With ωB97X-D3(BJ), we obtain for the gas-phase protolysis Ir(CH2CHCHCH2)Cp + HCl → Ir(CH2CHCHCH2)Cl + CpH a reaction entropy change ΔS at 298 K and a pressure of 1 bar of 49.9 J/(mol K) and a zero-point energy correction to the reaction enthalpy of 6.6 kJ/mol. Calculations on the gas-phase ligand exchange SiH2F2 + BH3 → SiH3F + BH2F with ωB97X-D3(BJ) yield a reaction entropy change ΔS at 298 K and a pressure of 1 bar of 10.2 J/(mol K) and a zero-point energy correction to the reaction enthalpy of 2.2 kJ/mol. Calculations on the gas-phase proton-transfer reaction HfI4 + H2O2 → Hf(OOH)I3 + HI with ωB97X-D3(BJ) yield a reaction entropy change ΔS at 298 K and a pressure of 1 bar of 5.9 J/(mol K) and a zero-point energy correction to the reaction enthalpy of -11.3 kJ/mol. With ωB97X-D3(BJ), we obtain for the gas-phase abstraction by CH3 from Ir(EtCp)(CO)2, giving Ir(cyclo[C(CH2CH2)CHCHCHCH])(CO)2 and CH4 a reaction entropy change ΔS at 298 K and a pressure of 1 bar of -1.0 J/(mol K) and a zero-point energy correction to the reaction enthalpy of 0.0 kJ/mol. Calculations on the gas-phase ligand exchange MoHCp(CO)3 + Al(CH3)3 → MoH(CH3)(CO)3 + Al(CH3)2Cp with ωB97X-D3(BJ) yield a reaction entropy change ΔS at 298 K and a pressure of 1 bar of 27.9 J/(mol K) and a zero-point energy correction to the reaction enthalpy of -7.3 kJ/mol. Calculations on the gas-phase protolysis Nb(N(CH3)2)5 + CH3CH(CH3)OH → Nb(CH3CH(CH3)O)(N(CH3)2)4 + HN(CH3)2 with ωB97X-D3(BJ) yield a reaction entropy change ΔS at 298 K and a pressure of 1 bar of 5.6 J/(mol K) and a zero-point energy correction to the reaction enthalpy of 1.0 kJ/mol. With ωB97X-D3(BJ), we obtain for the gas-phase ligand-exchange reaction BH2CH3 + SiH4 → BH3 + SiH3CH3 a reaction entropy change ΔS at 298 K and a pressure of 1 bar of -8.8 J/(mol K) and a zero-point energy correction to the reaction enthalpy of 0.7 kJ/mol.